MACE-MPA-0 (machine-learned potential) run on tetragonal ZrVAl2 (P4/mmm) finished: wavenumber of the lowest-lying optical phonon at the Brillouin zone centre (negative if imaginary) = 136.6 cm⁻¹
r2SCAN+rVV10 run on tetragonal Ta3W2Co (P4/mmm) finished: cell volume per atom = 15.8 Å^3/atom
HSE06 run on cubic HfV2, at the lattice parameters of TaV2 finished: near-Fermi-level density of states (DOS, window half-width ≈ 0.2 eV) = 1.470 states/eV per atom
BEEF-vdW run on monoclinic Sr2SnPbSi (Pm) finished: E_form = -0.36 eV atom⁻¹
r2SCAN run on tetragonal BaPtCuGe2 (I-4m2) finished: cell volume per atom = 21.6 Å^3/atom
PET-MAD-S 1.6+D3(BJ) (machine-learned potential) run on cubic LuSc3N4 (P-43m) finished: G_Hill = 43.69 GPa, E_Hill = 118.4 GPa, C11 = 165.3 GPa, C12 = 122.1 GPa, C44 = 69.79 GPa, Poisson's ratio (Voigt–Reuss–Hill average) = 0.355
PBEsol run on orthorhombic Ag3AsS4 (Pmn21) finished: calculated E_gap = 0.25 eV
HSE06 run on Cs3RbPd2H8 (P-4) (remark: doubtful: it includes the strain energy of another functional's geometry) finished: Cs2PdH4–Rb2PdH4 mixing energy (P42/mnm endmembers as reference) = 2.294 meV atom⁻¹
r2SCAN run on Mg3GeTe4 (I-42m) finished: static ε_r = 9.9
rVV10 run on W3MoSe8 (P-6m2) finished: cell volume per atom = 21.4 Å^3/atom
SevenNet-l3i5 (machine-learned potential) run on monoclinic Cu2MgSiSeTe3 (Cm) finished: G_Hill = 18.30 GPa, E_Hill = 48.92 GPa, Poisson's ratio (Voigt–Reuss–Hill average) = 0.337, polycrystalline P-wave velocity = 3.875 km/s, transverse acoustic velocity v_T in polycrystalline form = 1.924 km/s, Debye temperature from elastic wave velocities = 214.5 K
r2SCAN run on tetragonal La6InAgZn4 (I4/mmm) finished: length of lattice vector a = 5.362 Å, lattice parameter c = 22.92 Å, crystal density = 6.641 g/cc, average distance from each atom to its closest neighbor = 3.267 Å, minimum distance from Ag to its nearest neighbors = 3.383 Å, distance from Ag to its farthest first-shell neighbor = 3.895 Å